Al(N(CH3)2)2(iPr-amd) adsorbed on Al/Cu-terminated θ-CuAl2(101), iPr-amd: N,N'-diisopropylacetamidinate / r²SCAN+rVV10//rev-vdW-DF2 (remark: the same calculation in rev-vdW-DF2 missed its lab check) / binding energy to the surface (negative if bound) -2.27 eV / formation energy ΔEf with respect to solid aluminum and gaseous CH4, NH3 and H2 7.87 eV
indium gallium zinc oxide (InGaZnO4) (space group P2/m, No. 10), Zn_Ga–Va_O, Ga and Zn ordered in rows, charge 0, spin 1/2, on the O site with 2 Ga and 2 Zn at a mean 1.99 Å, about Cs symmetry, nucleus: In with 6 O at 2.16 to 2.21 Å, 4.86 Å from the atom with the most spin, mean of 2 alike / DD-PBE0 on HSE06 geometries (remark: this charge is never the stable one; the isotropic part lacks core polarization) / A_iso(¹¹⁵In) 53.8 MHz / b(¹¹⁵In) (A∥ = a + 2b) 0.85 MHz
amorphous In-Ga-Zn-O (In:Ga:Zn = 4:1:1), In atom (with a share of the trapped electrons; neighbours O at 2.10, 2.13, 2.18 and 2.47 Å; H at 2.29 Å; nearest metal In at 3.18 Å; 1.85 Å from the defect) at an O vacancy holding one H (charge -1; as H on metal; the missing O was bonded to 4 In; nearest metals In at 1.9 Å, In at 1.9 Å, In at 2.2 Å, In at 2.7 Å and In at 3.9 Å) / HSE06 ΔSCF on r²SCAN geometries (remark: not checked against measurements; a learned potential made the glass; it may ionize in a larger cell; metals trap two of the electrons, and in HSE06 such forms are almost never as stable as charge +1; without the cell's charged background, about 0.2 eV higher per unit of positive charge) / In 3d binding energy relative to the average for indium in the defect-free film -0.23 eV
amorphous In-Zn-O with In:Zn = 1:2, Zn atom (bonded to 3 O; 3.89 Å from the defect) at an O vacancy (charge 0; the missing O was bonded to 2 In and 1 Zn; nearest metals Zn at 1.6 Å, In at 1.7 Å, In at 1.8 Å, In at 3.3 Å and Zn at 3.6 Å) / r2SCAN meta-GGA (remark: such values missed their lab check; a learned potential made the glass) / C_Q(⁶⁷Zn) 51.2 MHz / EFG asymmetry parameter η 0.04
near-interface As_In in a HfO2/InAs(001) stack with an In-terminated InAs surface, 6.7 Å into the InAs from interface 2, the lower cation-terminated (001) face of InAs against HfO2, at a site bonded to 4 As / HSE06 hybrid DFT (remark: one site in one model; one charge is only metastable; this method missed its lab check) / ET,vert(+2→+1) − EV(InAs) 0.52 eV / ionic relaxation energy in charge state +1 after a vertical transition from charge state +2 0.20 eV / ET,vert(+1→+2) − EV(InAs) 0.09 eV / ionic relaxation energy in charge state +2 after a vertical transition from charge state +1 0.23 eV / total mass-weighted displacement, +2/+1 2.9 amu^½ Å
Sn–O bond cleavage in Sn(OH)3-OSn(OH)3 (a cluster model of SnO2) by H3PO4 in aqueous solution, no additional explicit H2O molecules, 1 mol/L etchant, path in which the incoming group first binds to the metal / LC-ωPBE-D3(BJ)/SMD//B3LYP-D4 (remark: this method missed its lab check; the metal has fewer neighbors than in many solids, so may react far more easily than its film; the metal may hold too few waters; ωB97M-V's barriers on metals are below measured ones; forms with a further bridge, which can be much lower, were left out) / Δ‡G at 25 °C (greatest increase from the reactants or any preceding local minimum) 47.8 kJ/mol / log10 of the per-bond transition state theory rate in s⁻¹ at 25 °C in 1 M etchant 4.4
atomic H adsorbed on Al/Cu-terminated η2-CuAl(001) (axes b < c < a) / rev-vdW-DF2 (remark: this method missed its lab check) / E_f [reference species: H2(g)] -0.21 eV
ZrSSe/ZrS2 heterobilayer, ZrSSe top layer (Se-Zr-S from below) offset by 7/12 of the cell's long diagonal from AbC CaB stacking, AbC AbC at 1/3, sites lettered bottom first, anions capitalized, common strained lattice / r²SCAN+rVV10 (remark: not checked against measurements) / E − E(AbC AbC) 26.69 meV per unit cell / d_int (distance between the layers' facing atomic planes) 3.216 Å / electrostatic potential of the top vacuum region relative to the bottom one 74.8 mV